Simulation summary

crystal; theory; remark; result
Al0.9375Ga0.0625N/Al0.5625Ga0.4375N on GaN(0001); HSE06 with spin–orbit coupling; this method failed a lab check: barrier for holes; valence band offset (Al0.9375Ga0.0625N relative to Al0.5625Ga0.4375N) -0.138 eV
LaAl0.5Lu0.5O3/PbSnO3 on PbSnO3(001); a dielectric-dependent hybrid with spin–orbit coupling; -; "valence band offset (LaAl0.5Lu0.5O3 relative to PbSnO3) -0.507 eV; theoretical Eg(LaAl0.5Lu0.5O3) 6.409 eV; theoretical Eg(PbSnO3) 3.003 eV"
interface of β-AlGaO3 with β-AlIn0.25Ga0.75O3, pseudomorphic on β-Al0.5Ga1.5O3(010); a dielectric-dependent hybrid with spin–orbit coupling; this method failed a lab check: barrier for holes; valence band offset (β-AlGaO3 relative to β-AlIn0.25Ga0.75O3) 0.057 eV
interface of SrTiO3 with YScO3, pseudomorphic on SrTiO3(001); a dielectric-dependent hybrid with spin–orbit coupling; -; "valence band offset (SrTiO3 relative to YScO3) 0.315 eV; theoretical Eg(SrTiO3) 3.447 eV; theoretical Eg(YScO3) 6.835 eV"
interface of KTa0.75Nb0.25O3 with K0.5Na0.5TaO3, pseudomorphic on K0.5Na0.5TaO3(001); a dielectric-dependent hybrid with spin–orbit coupling; -; "valence band offset (KTa0.75Nb0.25O3 relative to K0.5Na0.5TaO3) 0.051 eV; theoretical Eg(KTa0.75Nb0.25O3) 3.514 eV; theoretical Eg(K0.5Na0.5TaO3) 3.946 eV"
interface of AlAs with Zn0.5Mg0.5S0.875Te0.125, pseudomorphic on Ge(110); HSE06 with spin–orbit coupling; -; "valence band offset (AlAs relative to Zn0.5Mg0.5S0.875Te0.125) 0.963 eV; theoretical Eg(AlAs) 1.967 eV; theoretical Eg(Zn0.5Mg0.5S0.875Te0.125) 3.019 eV"
interface of AgNb0.75Sb0.25O3 with LaAl0.75Sc0.25O3, pseudomorphic on SrTiO3(001); a dielectric-dependent hybrid with spin–orbit coupling; -; "valence band offset (AgNb0.75Sb0.25O3 relative to LaAl0.75Sc0.25O3) 0.507 eV; theoretical Eg(AgNb0.75Sb0.25O3) 2.557 eV; theoretical Eg(LaAl0.75Sc0.25O3) 6.115 eV"
Hg0.1875Cd0.8125S0.875Te0.125/InAs0.25P0.625Sb0.125 on InAs(110); HSE06 with spin–orbit coupling; -; "valence band offset (Hg0.1875Cd0.8125S0.875Te0.125 relative to InAs0.25P0.625Sb0.125) -0.771 eV; theoretical Eg(Hg0.1875Cd0.8125S0.875Te0.125) 1.208 eV; theoretical Eg(InAs0.25P0.625Sb0.125) 0.541 eV"
interface of BiScO3 with KTa0.25Nb0.75O3, pseudomorphic on BaTiO3(001); a dielectric-dependent hybrid with spin–orbit coupling; -; "valence band offset (BiScO3 relative to KTa0.25Nb0.75O3) 0.703 eV; theoretical Eg(BiScO3) 3.520 eV; theoretical Eg(KTa0.25Nb0.75O3) 3.019 eV"
YGaO3/NaTaO3 on SrTiO3(001); a dielectric-dependent hybrid with spin–orbit coupling; -; "valence band offset (YGaO3 relative to NaTaO3) 0.211 eV; theoretical Eg(YGaO3) 5.972 eV; theoretical Eg(NaTaO3) 4.452 eV"
interface of SrSnO3 with K0.5Na0.5NbO3, pseudomorphic on K0.5Na0.5NbO3(001); a dielectric-dependent hybrid with spin–orbit coupling; -; "valence band offset (SrSnO3 relative to K0.5Na0.5NbO3) -0.670 eV; theoretical Eg(SrSnO3) 4.605 eV; theoretical Eg(K0.5Na0.5NbO3) 3.067 eV"
interface of LaScO3 with Sr0.5Ca0.5ZrO3, pseudomorphic on LaScO3(001); a dielectric-dependent hybrid with spin–orbit coupling; -; "valence band offset (LaScO3 relative to Sr0.5Ca0.5ZrO3) 0.572 eV; theoretical Eg(LaScO3) 6.168 eV; theoretical Eg(Sr0.5Ca0.5ZrO3) 6.005 eV"